First-principles data

spin-polarized r2SCAN+rVV10 on geometries relaxed without spin predicts that an orthorhombic (Pca2_1) Hf<sub>0.5</sub>Zr<sub>0.5</sub>O<sub>2</sub>(001) ferroelectric capacitor with Ti-terminated TiN(111) electrodes at zero bias (8 cation planes thick, ordered alloy, rock-salt TiN strained to fit the film, abrupt single-domain model, polarization counted from cubic fluorite, polarized from bottom to top, with one added O atom between cation planes 4 and 5 from the bottom, one per 79 Å², neutral cell) (remark: not checked against measurements; the added atom left the layer that it was put in; the film became distorted at an interface) has an uncorrected E<sub>form</sub> of the added O (reference O<sub>2</sub>, 0 K) of -4.93 eV.